{"compound": "polar orthorhombic (Pca21) Hf0.5Zr0.5O2 with Mg on 3.12% of the cation sites and compensating vacancies on 1.56% of the O sites", "system": "(001) film at +1% biaxial strain, one quasi-random Zr16Hf15MgO63 cell, single domain, axis 1 the long one and 3 along the polarization as counted from fluorite", "method": "DFT-r2SCAN", "remark": "not checked against measurements", "elastic constant C44 [GPa]": 82, "elastic constant C55 [GPa]": 70, "elastic constant C66 [GPa]": 107}
{"compound": "gaseous TiF(NMe2)", "system": "name: (dimethylamido)fluorotitanium", "method": "r²SCAN-D4//ωB97X-D3(BJ)", "remark": "not checked against measurements", "vertical ionization energy [eV]": 6.67, "adiabatic ionization energy [eV]": 6.55, "vertical electron affinity [eV]": 0.37, "adiabatic electron affinity [eV]": 0.42, "anion vertical detachment energy [eV]": 0.49}
{"compound": "GaP", "space_group": "F-43m, #216", "system": "stretched along [100], otherwise unconstrained", "method": "DFT-r2SCAN", "remark": "on a k-mesh that may miss the band edges", "calculated band gap (at 12.5% tensile strain) [eV]": 1.05, "calculated band gap (at 15% tensile strain) [eV]": 0.81, "calculated band gap (at 17.5% tensile strain) [eV]": 0.57, "calculated band gap (at 20% tensile strain) [eV]": 0.29, "calculated band gap (at 22.5% tensile strain) [eV]": 0.00, "calculated band gap (at 25% tensile strain) [eV]": 0.00}
{"compound": "Cu", "space_group": "Fm-3m, #225", "system": "(111) cleavage through a layer of substitutional Zn on Cu sites, 4.52 Zn atoms/nm² (1 per 4 primitive surface cells), charge-neutral supercell, cleaved between atomic layers 2.06 Å apart", "method": "DFT-r2SCAN", "remark": "this method missed its lab check", "change in the relaxed work of separation per Zn atom (its segregation energy from the crystal to the new surface, negative if it embrittles) [eV]": -0.28, "relative change in the relaxed work of separation (from the pure crystal's) [%]": -6.4}
{"compound": "OH/H-terminated Si(100)-(2×1) (one of each per dimer, all OH on the same side of the dimer row)", "system": "reacted hexafluorobutadiene (split into C4F5 (on Si) and F (on Si)), coverage 0.85 × 10¹⁴ cm⁻²", "method": "r²SCAN on r²SCAN+rVV10 geometries", "remark": "other products may be lower", "shift of the vacuum level by the adsorbate (relative to the adsorbate-free surface) [eV]": 0.18}
{"compound": "scission of the Si-N bond of Si(NH2)3-N(SiH3)2 (a Si3N4 model cluster) by H2PO4⁻ in aqueous solution", "system": "3 additional explicit water molecules, 1 M etchant, associative mechanism", "method": "PBE0-D3(BJ)/SMD//B3LYP-D4", "remark": "this method missed its lab check", "Gibbs energy of the reactant complex relative to the separated reactants (25 °C) [kJ/mol]": 1.2, "Gibbs energy of the first transition state relative to the separated reactants (Si-O forms, 25 °C) [kJ/mol]": 39.1, "Gibbs energy of the first intermediate relative to the separated reactants (adduct, 25 °C) [kJ/mol]": -16.7, "Gibbs energy of the second transition state relative to the separated reactants (H transfer, 25 °C) [kJ/mol]": 10.6, "Gibbs energy of the second intermediate relative to the separated reactants (adduct, 25 °C) [kJ/mol]": 9.5, "Gibbs energy of the third transition state relative to the separated reactants (Si-N breaks, 25 °C) [kJ/mol]": 13.4}
{"compound": "hydroxylated monoclinic ZrO2(-111), with 4.5 bridging OH per nm²", "system": "reaction O-H* + MoCl5 → O-MoCl4* + HCl at a full inhibitor layer of aniline (bound by aniline + OH* → C6H6N* + H2O; 2.3 per nm²), 1.33 nm² cell, gas at 10 Pa", "method": "transition-state theory on HSE06-D3(BJ)//r²SCAN+rVV10", "remark": "not checked against measurements; from a constrained structure, not a true saddle; the separated products may be too high; with estimated vibrations", "log10 of the net rate per site in s⁻¹, ignoring competing reactions (250 °C)": 0.3, "log10 of the net rate per site in s⁻¹, ignoring competing reactions (400 °C)": 3.0, "log10 of the net rate per site in s⁻¹, ignoring competing reactions (550 °C)": 4.0}
{"compound": "gas-phase ion-pair dissociation e⁻ + SnH2(PH3) → SnH(PH3)⁺ + H⁻ + e⁻", "method": "B2GP-PLYP-D3(BJ)//ωB97X-D3(BJ)", "remark": "not checked against measurements", "thermochemical threshold energy at 0 K [eV]": 8.43}